Calculated properties

According to r²SCAN, Si_Al at the Al₃Sc(111)//Ti(0001) CSL interface (substituted for Al at a distance of 3.6 Å from the interface, solute areal density 1/(0.87 nm²), lattice-matched with 1:4 surface cells at a relative rotation of 0°, Ti lattice strained -1.6% and -1.6%) (remark: not checked against measurements; an idealized interface, with no sites tried inside the Ti; a lower structure may exist; a lower, rearranged form isn't counted) has a segregation energy from a substitutional site in bulk Al3Sc (negative if bound) of -0.11 eV.
At the r²SCAN level, Ta substituting for Sc at the Σ5 (210)[001] symmetric tilt grain boundary in L12 Al3Sc (one solute atom per 1.12 nm²) (remark: not checked against measurements) shows a segregation energy from a substitutional site in bulk Al3Sc (negative if bound) (most stable site) of -0.14 eV.